The Sn_V defect in L12 VRh3 (1 out of 8) was studied in PBEsol, where its average DOS within approximately ±0.4 eV of the Fermi level equals 0.739 states/eV per atom.
A neutral N vacancy (site 1 of 6) in ScAl2N3 (Cm) (36-atom cell) was studied in r2SCAN, where its average outward movement of the atoms coordinating the defect site equals -0.073 Å and its largest host-atom relaxation distance equals 0.102 Å.
tetragonal RhCo (P4mm) was studied in PBEsol, where its formation enthalpy equals 0.1 eV/atom.
Within r2SCAN, Al substituting for Zn in Mg3Cu2Zn2P4 (P-3m1) (1 in 8) is found to have an average DOS within approximately ±0.4 eV of the Fermi level of 0.124 states/eV per atom.
Within LDA, monoclinic ZrTe2 (C2/m) is found to have a B_0 of 73 GPa.
The neutral As_Pd defect (12-fold site) in tetragonal MgPd7As2Te2 (I4/mmm) (24-atom host supercell) was studied in r2SCAN, where its average DOS within approximately ±0.4 eV of the Fermi level equals 0.380 states/eV per atom.
Within rVV10, the neutral Va_Se defect (site 5 of 5) in monoclinic NbMo3S3Se5 (Cm) (24-atom supercell, referenced to the pure elements) is found to have an E_form of 2.8 eV.
Within r2SCAN+rVV10, the (110) surface of TiRhCoZn (F-43m) (4.2 Å film) is found to have an average DOS within approximately ±0.2 eV of the Fermi level of 0.664 states/eV per atom.
orthorhombic In3GaSb4 (Amm2) was studied in PBEsol, where its formation enthalpy equals 0.0 eV/atom.
The neutral Ta_In defect (next to 6 In and 6 Ta) in hexagonal TaNbInC (P-6m2) (32-atom supercell, referenced to the pure elements) was studied in r2SCAN, where its E_form equals 0.2 eV.
Within TPSSh, Pt substituting for Au (next to 2 Br) in Au4FBr3 (Cmm2) (1 in 16) (remark: doubtful) is found to have a total magnetization of the cell of 1 Bohr magnetons.
When HgSe (sphalerite, F-43m) is measured, the electron mass is 0.029 m_e. Within r2SCAN+D3(BJ), orthorhombic HgSe (Pnma) is found to have an electron effective mass of 0.28 m_0.
tetragonal NiCu2Al (I4/mmm) was studied in PBEsol, where its average DOS within approximately ±0.2 eV of the Fermi level equals 0.430 states/eV per atom and its mean carrier speed at the Fermi energy equals 6.850 10⁵ m/s.
Within r2SCAN, the neutral Va_Ni defect in cubic TiPdNiAl (F-43m) (32-atom host supercell) is found to have an average DOS within approximately ±0.4 eV of the Fermi level of 0.732 states/eV per atom.
The (10-10) surface of WCo5 (P-62m) (3.8 Å film) was studied in PBEsol, where its magnetization M equals 1.0 Bohr magnetons per atom.
The neutral Va_Ba defect in orthorhombic BaLa2Te4 (Cmcm) (28-atom host supercell) was studied in revPBE0, where its theoretical widest gap in the density of states around E_F equals 2.223 eV and its theoretical energy separation between the highest filled and lowest empty states equals 2.223 eV.
Within r2SCAN, tetragonal Cu8As (100) (I4/mmm) (7.7 Å thick layer) is found to have an average DOS within approximately ±0.2 eV of the Fermi level of 0.220 states/eV per atom.
monoclinic In4AsSb3 (Pm) was studied in LDA, where its theoretical energy separation between the highest filled and lowest empty states equals 0.000 eV.
The Zn_Ag defect in cubic AgBC4N4 (P-43m) (doped with 14.3% zinc) was studied in PBEsol, where its total magnetization of the cell equals 1 Bohr magnetons and its largest local spin magnetic moment μ_spin equals 0.040 Bohr magnetons.
orthorhombic Cs2CaClI3 (010) (Immm) (12.1 Å thick layer) was studied in HSE06, where its theoretical energy band gap equals 4.8 eV.
Pb substituting for In (site 3 of 4) in AgIn4Bi (Pm) (12.5% Pb) was studied in r2SCAN, where its average DOS within approximately ±0.4 eV of the Fermi level equals 0.395 states/eV per atom.
Within r2SCAN+D3(BJ), the neutral Va_Ag defect (13-fold site) in tetragonal Ca2ScAg3 (P4/mmm) (24-atom host supercell) is found to have an average DOS within approximately ±0.4 eV of the Fermi level of 0.731 states/eV per atom.
Within r2SCAN, CaNiSi3 (I4mm) is found to have an average DOS within approximately ±0.2 eV of the Fermi level of 0.273 states/eV per atom.
Within HSE06, monoclinic MgCdHg4Zn2Te8 (Cm) (remark: doubtful: it includes the strain energy of another functional's geometry) is found to have a CdHg2ZnTe4–MgHg2ZnTe4 mixing energy (P3m1 endmembers as reference) of -0.021 meV/atom.
Within SevenNet-0 (machine-learned potential), tetragonal MoAl4 (I4/m) (remark: doubtful: it relaxed to a cell whose proportions differ from the given one's by over 8%) is found to have a formation enthalpy of -0.3 eV/atom.
tetragonal BeHg3Te4 (100) (I-42m) (12.6 Å thick layer) was studied in r2SCAN (remark: doubtful: the cells may differ in a second way, such as a distortion that only some of them made, so their differences needn't come from the stated change), where its E_vac − E_VBM equals 5.3 eV.
Within PBEsol+DMFT, tetragonal FePt4Pd (110) (P4/mmm) (7.7 Å thick layer) is found to have a largest screened d-shell local moment in the paramagnetic phase of 2.935 Bohr magnetons and a maximum equal-time d-shell moment of 3.071 Bohr magnetons.
Pt6GaGe (I-42m) was studied in r2SCAN, where its lattice parameter a equals 5.519 Å and its c-axis length equals 7.956 Å.
Within HSE12, a (100)-cut slab of Zr2PtSi2Ge (film thickness ~8 Å, plane indexed on the ordered lattice, Sn replacing the outermost Ge atoms) is found to have a theoretical energy band gap of 0.0 eV.
Within PBE0, a neutral As-on-P antisite (site 3 of 4) in InGa3P2As2 (R3m) (48-atom cell) is found to have a theoretical widest gap in the density of states around E_F of 1.680 eV and a theoretical energy separation between the highest filled and lowest empty states of 1.680 eV.
Within r2SCAN, the neutral Tl_Pd defect in cubic TlPdF3 (Pm-3m) (40-atom supercell, referenced to the pure elements) is found to have an E_form of -1.4 eV.
Within HISS+SOC, a (11-20)-cut slab of CdInSbSe (thickness ≈ 9 Å, indices referred to the ordered cell) is found to have an electron affinity χ of 3.7 eV.